We ran HSE06 on cadmium incorporated on the gallium sublattice (Cd$_{\mathrm{Ga}}$) in wurtzite gallium(III) nitride in P6$_{3}$mc, no. 186 (charge 0, spin 1/2, about Cs symmetry, nucleus: Ga with 4 N at 1.92 to 1.96 Å, 5.17 Å from the atom with the most spin, mean of 2 alike) and found that its ⁶⁹Ga quadrupole coupling constant is -7.00 MHz, its quadrupole asymmetry parameter is 0.70, its N↑ − N↓ in the atom's Voronoi cell is 0.002 electrons, its s-orbital spin population in the atom's PAW sphere is -0.001 electrons, its p-orbital spin population in the atom's PAW sphere is 0.002 electrons and its d-projected spin magnetization within the atom's PAW sphere is 0.003 electrons.